Crystal & Space group & System & Functional & Remark & Result & experimental value \\
\hline
ordered AlAs0.6Sb0.4 & R3m & - & MACE-MPA-0 (machine-learned potential) & - & bulk modulus 64 GPa & - \\
(001) TiO2 surface & Pnma & 4.5 Å thin film & rSCAN & - & electron affinity 4.22 eV & TiO2 (phase not stated): electron affinity 4 eV \\
(010) alpha-MoGe2 surface & - & 5.2 Å thin film & DFT-PBE & - & surface energy 1.66 J m-2 & - \\
Bi2Te3 & R-3m & 2D sheet, 3 layers thick & r2SCAN+D3(BJ) & - & reciprocal of the direction-averaged inverse hole effective mass 0.196 m0 & - \\
(100) LaMnSi surface & P4/nmm & 10.0 Å thin film & DFT-PBEsol & - & total magnetic moment per atom 0.57 μ_B/atom & - \\
TaGa2Ag & Fmmm & - & MACE-MPA-0 (machine-learned potential) & doubtful: the cell and its end members may not have kept one structure & alloy formation enthalpy from the I4/mmm parent compounds TaGa3 and TaAg3 155.4 meV/atom & - \\
Ba4F4I3Cl & I4mm & - & DFT-PBE & doubtful: it includes the strain energy of another functional's geometry & formation energy per atom -3.03 eV/atom & - \\
ZrO2 & C2/m & Zr-site Y (site 2 of 2), doped with 25% yttrium & DFT-PBE & - & a 13.63 Å; cell length b 4.074 Å; length of lattice vector c 7.134 Å; doped-site bond distance d_avg, averaged over the 6 nearest neighbours 2.279 Å; relative change in volume per atom 5.213 % & - \\